DFT results

monoclinic ZrO2 (P21/c), W_Zr, charge +1, spin 1/2, about C1 symmetry, nucleus: O with 1 W at 2.02 Å and 2 Zr at 2.10 Å, 2.02 Å from the atom with the most spin; PBEsol on HSE06 geometries; isotropic hyperfine parameter a for ¹⁷O: 1.34 MHz; anisotropic part b of the ¹⁷O hyperfine interaction (A∥ = a_iso + 2b): -2.86 MHz; ¹⁷O quadrupole coupling constant: -2.26 MHz; local spin population from Voronoi analysis: 0.024 electrons
HfO2 (Pca21), F on O's site next to Ti on Hf's site, charge +2, spin 1/2, on the O site with 3 Hf at a mean 2.10 Å, about C1 symmetry, nucleus: O with 1 Ti at 2.10 Å, 2 Hf at 2.16 to 2.33 Å and 1 O at 2.23 Å, with the most spin; r2SCAN on HSE06 geometries (remark: the electron may be partly the host's own; in a test radical the isotropic part was over 25% off the all-electron value); isotropic hyperfine parameter a for ¹⁷O: -88.7 MHz; anisotropic part b of the ¹⁷O hyperfine interaction (A∥ = a_iso + 2b): -86.8 MHz
α-Al2O3 (R-3c), nearest-neighbor C_O–Y_Al pair, charge 0, spin 1, about C1 symmetry, nucleus: O with 3 Al at 1.83 to 2.02 Å and 1 Y at 2.26 Å, 2.69 Å from the atom with the most spin; r2SCAN on HSE06 geometries (remark: in a test radical the isotropic part was over 25% off the all-electron value); isotropic hyperfine parameter a for ¹⁷O: -13.8 MHz; anisotropic part b of the ¹⁷O hyperfine interaction (A∥ = a_iso + 2b): -4.68 MHz